Simulation summary

[HSE06] Y3RhPd2InSn2 (Amm2), (110) surface, 7.1 Å film (remark: doubtful: it includes the strain energy of another functional's geometry): γ_surf = 1.39 J m⁻²
[HSE06] orthorhombic Pt4Pd3 intermetallic (Immm, No. 71), (100) surface, slab thickness = 5.5 Å (remark: doubtful: it includes the strain energy of another functional's geometry): γ_surf = 1.95 J m⁻²
[r²SCAN] Ni5As2 (Ibam), (110) surface, 10.3 Å film: γ_surf = 1.23 J m⁻²
[MACE-MPA-0 (machine-learned potential)] tetragonal V7Co intermetallic (I4/mmm, No. 139), (100) surface, slab thickness = 10.3 Å: γ_surf = 2.47 J m⁻²
[HSE06] Li2S (Pnma), (010) surface, 9.4 Å film: γ_surf = 0.57 J m⁻²
[HSE06] monoclinic cadmium tin oxide Cd2SnO4(110) surface (C2/m, No. 12), slab thickness = 12.5 Å (remark: doubtful: the cells may differ in a second way, such as a distortion that only some of them made, so their differences needn't come from the stated change): γ_surf = 0.49 J m⁻²
[HSE06] hexagonal Ba2SrAu6 intermetallic (P6/mmm, No. 191), (10-10) surface, slab thickness = 7.1 Å (remark: doubtful: it includes the strain energy of another functional's geometry): γ_surf = 0.66 J m⁻²
[r²SCAN] tetragonal AgSn intermetallic (I4/m, No. 87), (110) surface, slab thickness = 15.0 Å: γ_surf = 0.44 J m⁻²
[LDA] RuRhCoAl (P3m1), (11-20) surface, 6.8 Å film (remark: doubtful: it includes the strain energy of another functional's geometry): γ_surf = 2.65 J m⁻²
[LDA] Ti4AlSiN2 (P-6m2), (11-20) surface, 5.9 Å film (remark: doubtful: it includes the strain energy of another functional's geometry): γ_surf = 2.59 J m⁻²
[LDA] Sc2O (P-3m1), (11-20) surface, 4.8 Å film (remark: doubtful: it includes the strain energy of another functional's geometry): γ_surf = 1.67 J m⁻²
[rigid-ion Morse (force field)] α-cristobalite SiO2 (P41212), (101) surface, 8.2 Å film: γ_surf = 1.90 J m⁻²; vs experiment: SiO2 (amorphous): mean surface energy 0.27 J/m² (surface enthalpy)
[rev-vdW-DF2] tetragonal lanthanum tin oxide La4Sn2O(100) surface (I4/mmm, No. 139), slab thickness = 12.1 Å (remark: doubtful: it includes the strain energy of another functional's geometry): γ_surf = 0.98 J m⁻²
[r²SCAN] hexagonal Y6FeSn2 intermetallic (P-62m, No. 189), (10-10) surface, slab thickness = 13.9 Å (remark: doubtful: it includes the strain energy of another functional's geometry): γ_surf = 1.16 J m⁻²
[LDA] monoclinic chromium silver sulfide Cr2AgS4(001) surface (C2/m, No. 12), slab thickness = 15.8 Å (remark: doubtful: it includes the strain energy of another functional's geometry): γ_surf = 1.18 J m⁻²
[PBEsol] MoRhPt (I4mm), (110) surface, 5.8 Å film: γ_surf = 2.95 J m⁻²